Calculations on Cr3NbTa4C4 (Pm, No. 6) with r²SCAN yield a heat of formation of -0.3 eV/atom.
Calculations on WCdZn2O6 (Imm2, No. 44) with r²SCAN yield a heat of formation of -1.6 eV/atom.
When ZrTiO4 (Pbcn) is measured, the formation enthalpy is -2024.1 kJ/mol, or -3.4964 eV/atom (298 K). Calculations on ordered Zr0.5Ti0.5O2 (C2/m, No. 12) with r²SCAN yield a heat of formation of -3.5 eV/atom.
Calculations on TiZrSi2O8 (I-4m2) with GGA-PBE yield a heat of formation of -2.9 eV/atom.
Calculations on Cd2SiGeAs4 (I-4, No. 82) with DFT-LDA (remark: doubtful: it includes the strain energy of another functional's geometry) yield a heat of formation of -0.1 eV/atom.
With GGA-PBE, we obtain for BaSrZr2O6 (Cmmm) a heat of formation of -3.3 eV/atom.
Calculations on K2AuInCl6 (Fm-3m) with PET-OMat-S (machine-learned potential) yield a heat of formation of -1.4 eV/atom.
With MACE-MPA-0 (machine-learned potential), we obtain for Cd2Ca (P6/mmm, No. 191) a heat of formation of -0.3 eV/atom.
Calculations on Pb7S4Se3 (R-3m, No. 166) with GGA-PBE yield a heat of formation of -0.6 eV/atom.
Calculations on AgCoP4 (P21/c, No. 14) with GGA-PBE yield a heat of formation of -0.1 eV/atom.
Calculations on HfWO4 (Cmmm, No. 65) with GGA-PBE (remark: doubtful: it includes the strain energy of another functional's geometry) yield a heat of formation of -2.4 eV/atom.
Calculations on MoP (P63/mmc) with vdW-DF (remark: doubtful: it includes the strain energy of another functional's geometry) yield a heat of formation of -0.5 eV/atom.